## InGaZnO4 (amorphous, quench rate = 270 K/ps), O atom (bonded to 3 Ga at 1.84 to 1.89 Å), non-defective cell, melt-quench realization 5
r²SCAN with semicore states results
remark: such values missed their lab check; a learned potential made the glass
¹⁷O quadrupolar coupling constant C_Q: 4.80 MHz